short-circuited VN(111)/AlN(0001)/VN(111) capacitor with a wurtzite film and V-terminated electrodes, 8 cation planes thick, rock-salt VN strained to fit the film, abrupt single-domain model, at the interface that the polarization points toward
functional: r2SCAN+rVV10
remark: not checked against measurements; the electrode is strained by up to 5.6%; an electrode reconstructed
interfacial Al–V contact density (Al in the film, V in the electrode): 27.5 per nm²
shortest Al(film)–V(electrode) distance: 2.71 Å
mean interfacial bond length between film Al and electrode V: 2.93 Å